DFT results

tellurium trioxide (Pnma) was studied in a fit to the RPA's screening (on r2SCAN's bands), where its range-separation parameter equals 1.41 Å⁻¹.
Within a fit to the RPA's screening (on r2SCAN's bands), WTe3O12 (R-3) is found to have a range-separation parameter of 1.40 Å⁻¹.
calcium hafnate (R-3) was studied in a fit to the RPA's screening (on r2SCAN's bands), where its range-separation parameter equals 1.44 Å⁻¹.
Within a fit to the RPA's screening (on r2SCAN's bands), Zn2GaTaN4 (zinc gallium tantalum nitride) (Pmn2_1) is found to have a range-separation parameter of 1.40 Å⁻¹.